First-principles data

* InTbO₃ in P6₃cm, no. 185: LAK formation enthalpy -2.92 eV per atom